Ni2AuInSb (P3m1), neutral Ni interstitial, 45-atom cell, from the pure elements by r2SCAN meta-GGA -> formation energy E_f 0.23 eV